We ran harmonic transition-state theory on optB88-vdW//rev-vdW-DF2 on the reaction PhEt* → cyclo[C(CHCH3)CHCHCHCHCH]* + H* on Mo(321) (PhEt: ethylbenzene) (remark: the same calculation in rev-vdW-DF2 missed its lab check on barriers) and found that its log10(kf/s⁻¹) at 200 °C is 11.9, its log10(kf/s⁻¹) at 300 °C is 12.1, its log10(kf/s⁻¹) at 400 °C is 12.2, its log10 of the reverse rate constant in s⁻¹ at 300 °C, per site at unit coverages is 3.1 and its log10 of the reaction probability per gas-surface collision at 300 °C is 0.0. When the decomposition of surface-bound PFO to surface-bound PF and oxygen adatom on Rh(211) is calculated with harmonic transition-state theory on r2SCAN+rVV10//rev-vdW-DF2 (remark: the same calculation in rev-vdW-DF2 missed its lab check on barriers; the barrier may be too low, as DFT didn't follow the whole path; the slab's lower magnetic state isn't used), the log10(kf/s⁻¹) at 200 °C is 3.6, the log10(kf/s⁻¹) at 300 °C is 5.1, the log10(kf/s⁻¹) at 400 °C is 6.2 and the log10 of the reverse rate constant in s⁻¹ at 300 °C, per site at unit coverages is 1.2. When the reaction CH2C(C)CH* + O* → CH2C(C)C* + OH* on Ru(10-15) is calculated with harmonic transition-state theory on optB88-vdW//rev-vdW-DF2 (remark: the same calculation in rev-vdW-DF2 missed its lab check on barriers), the base-10 logarithm of the per-site forward rate constant in s⁻¹ at 200 °C and unit coverages is -3.1, the base-10 logarithm of the per-site forward rate constant in s⁻¹ at 300 °C and unit coverages is -0.2, the base-10 logarithm of the per-site forward rate constant in s⁻¹ at 400 °C and unit coverages is 1.8 and the log10 of the reverse rate constant in s⁻¹ at 300 °C, per site at unit coverages is 2.2. When the decomposition of surface-bound CH2NCH to surface-bound CHNCH and hydrogen adatom on Ir(111) is calculated with harmonic transition-state theory on r2SCAN+rVV10//rev-vdW-DF2 (remark: the same calculation in rev-vdW-DF2 missed its lab check on barriers), the log10(kf/s⁻¹) at 200 °C is 6.5, the log10(kf/s⁻¹) at 300 °C is 7.7, the log10(kf/s⁻¹) at 400 °C is 8.5 and the log10 of the reverse rate constant in s⁻¹ at 300 °C, per site at unit coverages is 8.1. We ran harmonic transition-state theory on r2SCAN+rVV10//rev-vdW-DF2 on the reaction Al(N(CH3)2)3* + RhCl(CO)2* → Al(N(CH3)2)3Cl* + Rh(CO)2* on Al/Rh-terminated RhAl(110) (remark: the same calculation in rev-vdW-DF2 missed its lab check on barriers) and found that its base-10 logarithm of the per-site forward rate constant in s⁻¹ at 200 °C and unit coverages is 1.2, its base-10 logarithm of the per-site forward rate constant in s⁻¹ at 300 °C and unit coverages is 3.3, its base-10 logarithm of the per-site forward rate constant in s⁻¹ at 400 °C and unit coverages is 4.7 and its log10 of the reverse rate constant in s⁻¹ at 300 °C, per site at unit coverages is -0.7.